Simulation summary

GGA-PBEsol gives tetragonal FeNi₅P [P4/mmm, no. 123] a density of states N(E) averaged over approximately EF ± 0.4 eV of 0.648 states/eV per atom, a spin polarization near EF of -32.57 % and a largest single-site spin moment (m_max) of 3.070 μB. GGA-PBEsol gives orthorhombic VCr₂AlB₄ [Pmmm, no. 47] a density of states N(E) averaged over approximately EF ± 0.4 eV of 0.383 states/eV per atom. GGA-PBEsol gives Pb substituting for In in Sc3Pd2In3 [P-62m] (1 in 9) a density of states N(E) averaged over approximately EF ± 0.4 eV of 0.572 states/eV per atom. r²SCAN gives a neutral nitrogen monovacancy (site 1 of 2) in tetragonal Hf₅CN₄ [I4/mmm, no. 139] (50-atom supercell) a density of states N(E) averaged over approximately EF ± 0.4 eV of 0.264 states/eV per atom. HSE predicts that neutral boron in an interstitial position in tetragonal CaLa₂Si₂ [P4/mbm, no. 127] (30-atom supercell) has a density of states N(E) averaged over approximately EF ± 0.4 eV of 0.310 states/eV per atom. r²SCAN predicts that iron at the silicon position in hexagonal Hf₅Si₃ [P6₃/mcm, no. 193] (x_Fe = 16.7%) (remark: doubtful) has a density of states N(E) averaged over approximately EF ± 0.4 eV of 0.585 states/eV per atom, a total spin magnetic moment of the cell of 2.315 μB and a largest single-site spin moment (m_max) of 2.493 μB. r²SCAN+SOC predicts that neutral carbon in an interstitial position in rhombohedral Sc₂AuAl₃ [R-3m, no. 166] (24-atom supercell) has a density of states N(E) averaged over approximately EF ± 0.4 eV of 0.539 states/eV per atom. GGA-PBEsol gives monoclinic Ta₅S₈ [C2/m, no. 12] a density of states N(E) averaged over approximately EF ± 0.4 eV of 0.549 states/eV per atom. r²SCAN predicts that hexagonal Nb₅Ga₄ [P6₃/mcm, no. 193] has a density of states N(E) averaged over approximately EF ± 0.4 eV of 0.448 states/eV per atom. GGA-PBEsol gives a neutral magnesium monovacancy (next to 2 Bi, 4 Mg and 6 Sn) in monoclinic Mg₆Sn₅Bi [C2/m, no. 12] (24-atom supercell) a density of states N(E) averaged over approximately EF ± 0.4 eV of 0.415 states/eV per atom. r²SCAN gives neutral magnesium on the vanadium site in tetragonal MgVRu₂ [P4/mmm, no. 123] (32-atom supercell) a density of states N(E) averaged over approximately EF ± 0.4 eV of 0.771 states/eV per atom. r²SCAN predicts that triclinic Hf₇PdN₈ [P1, no. 1] (pair arrangement: intermediate) (remark: doubtful: a label or description may not fit the structure that was computed) has a density of states N(E) averaged over approximately EF ± 0.4 eV of 0.220 states/eV per atom and a pair binding energy (negative = bound) of -0.576 eV.